With hybrid DFT (HSE06), we obtain for O-vacancy defect near the interface between HfO₂ and Si(001) (1.1 Å into the amorphous HfO2 from interface 1, the upper (001) face of Si against HfO2, total charge 0, reaction: the O vacancy + H2 → 2 H on its cations) (remark: one path at one site in one model; the bonds that change differ from those named; an end point may not be fully relaxed; the reactants have a lower arrangement; not checked against measurements) an IS energy referenced to the separated reactants, neutral site and gas-phase H₂ of 0.45 eV. Calculations on an In atom (bonded to 6 O; 3.92 Å from the defect) at an O vacancy with one H 2.4 Å away (charge -1; as H on metal; the missing O was bonded to 2 In, 1 Ga and 1 Zn; the metals nearest to the vacant site are In at 1.5 Å, In at 1.8 Å, Zn at 2.6 Å, Ga at 2.9 Å and Zn at 3.7 Å) in In-Ga-Zn oxide (amorphous, 5:1:3 metal atomic ratio) with HSE06 on r²SCAN geometries (remark: such values missed their lab check, which had only other elements; a learned potential made the glass; it may ionize in a larger cell; metals trap two of the electrons, and in HSE06 such forms are almost never as stable as charge +1) yield a ¹¹⁵In NMR quadrupolar coupling parameter C_Q of 122 MHz. With hybrid DFT (HSE06), we obtain for interstitial Si near the interface of Si4O5N2 on Si(001) (4.4 Å into the amorphous Si4O5N2 from interface 1, bonded to 1 N + 1 O at charge +2, bonded to 1 H + 1 N + 1 O + 1 Si at charge 0) (remark: one site in one model; one charge is only metastable; this method missed its lab check; includes rebonding) an E − Ev of Si for the vertical +2 → +1 transition of 1.27 eV, a relaxation energy after the vertical transition from charge +2 to +1 of 1.72 eV and a total mass-weighted displacement, +2/+1 of 17.1 amu^½ Å. Calculations on a Ga atom (neighbours O at 1.87, 1.91 and 1.92 Å; H at 1.55 Å; nearest metal In at 3.01 Å; 1.55 Å from the defect) at an O vacancy with one H 2.3 Å away (charge -1; as H on metal; the missing O was bonded to 1 In and 2 Ga; the metals nearest to the vacant site are Ga at 1.7 Å, In at 1.7 Å, Ga at 2.2 Å, Zn at 3.2 Å and In at 3.2 Å) in In-Ga-Zn oxide (amorphous, 2:1:1 metal atomic ratio) with HSE06 ΔSCF on r²SCAN geometries (remark: not checked against measurements; a learned potential made the glass; it may ionize in a larger cell; metals trap two of the electrons, and in HSE06 such forms are almost never as stable as charge +1; without the cell's charged background, about 0.2 eV higher per unit of positive charge) yield a Ga 2p XPS binding energy shift vs. the mean over Ga atoms in the defect-free film of 0.10 eV. Calculations on the reaction H₃PO₄ + Al(NH₂)₂(NH₃)(NHAl(NH₂)₂(NH₃)) → P(O)(OH)₂(OAl(NH₂)₂(NH₃)) + Al(NH₂)₃(NH₃) in water (undissociated species, c = 1 mol/L, pure H2O as implicit solvent only) with r²SCAN-D4/SMD//B3LYP-D4 (remark: checked against only a few measurements) yield a change in Gibbs energy on reaction at 25 °C of -158.4 kJ mol⁻¹. Calculations on dissolved Sn in OsAl in Pm-3m (rich limits set by the pure elements or spontaneous vacancies, ignoring other compounds) with RPBE on r²SCAN geometries (remark: the same calculation in r2SCAN missed its lab check; this route is in doubt) yield an Os-rich equilibrium activation enthalpy of diffusion via V_Os, with its most stable site as the zero of energy of 4.09 eV, an activation energy for Al-vacancy-mediated diffusion at equilibrium under Os-rich conditions, referenced to the most stable site of 5.39 eV, an activation energy for Os-vacancy-mediated diffusion at equilibrium under Al-rich conditions, referenced to the most stable site of 3.21 eV and an Al-rich equilibrium activation enthalpy of diffusion via V_Al, with its most stable site as the zero of energy of 7.41 eV. With r²SCAN+rVV10, we obtain for the etch step (*C)3Si• + SF4(g) → (*C)3SiF + SF3(g) (the dangling bond taking F from SF4) on hydrogen-terminated 4H-SiC(0001) with one Si-H bond per top-layer Si atom (0.98 nm² surface cell) (remark: not checked against measurements; a structure isn't fully relaxed; on the hexagonally stacked one of this polytype's two terraces) a net energy change from isolated reactants to isolated products of -2.56 eV and an E_des of the gaseous product of 0.24 eV. With DFT (r2SCAN), we obtain for substitutional zinc on the gallium site adjacent to substitutional carbon on the oxygen site (ZnGa–CO) in beta-gallium sesquioxide in C2/m (global-minimum configuration found for each charge state) (remark: the supercell may bias an open shell's anisotropy; not checked against measurements) a minimum principal component of the elastic dipole tensor for q = 0 (positive = expansive) of 0.9 eV, a middle principal value of the elastic dipole tensor Pij at q = 0 (positive = expands the crystal) of 6.7 eV and a P1 in the 0 charge state (elastic dipole principal values ordered P1 ≥ P2 ≥ P3, positive for dilatation of the crystal) of 14.3 eV.